| crystal | symmetry | system | functional | surface energy [J/m²] |
|---|---|---|---|---|
| SrCu (0001) | P6₃/mmc, no. 194 | - | PBE | 0.27 |
| rubidium oxide (Rb₂O) | P3̄m1, no. 164 | (0001) slab | r2SCAN+rVV10 | 0.07 |
| thorium monotelluride (ThTe) | P6̄m2, no. 187 | (101̄1) slab | r2SCAN+rVV10 | 1.09 |
| Th₂Sn (101̄2) | P6₃/mmc, no. 194 | - | PBE | 1.14 |
| CoAl₁₂ (001) | I4/mmm, no. 139 | - | r2SCAN | 1.03 |
| KCu₄Sn₂ (0001) | R3̄m, no. 166 | - | r2SCAN | 0.44 |
| NaLu3C | P-3m1 | (0001) surface | r2SCAN+rVV10 | 0.58 |
| barium titanate (BaTiO₃) | Amm2, no. 38 | (120) slab | r2SCAN+rVV10 | 1.66 |
| HgZr₂TiS₆ (0001) | P3̄m1, no. 164 | alternative slab cut | r2SCAN | 0.04 |
| HfZr2 | P-6m2 | (20-21) surface | r2SCAN | 1.86 |
| BaAuP (101̄1) | P6₃/mmc, no. 194 | - | r2SCAN+rVV10 | 0.84 |
| thorium ditelluride (ThTe₂) | P6₃/m, no. 176 | (112̄0) slab | r2SCAN+rVV10 | 0.45 |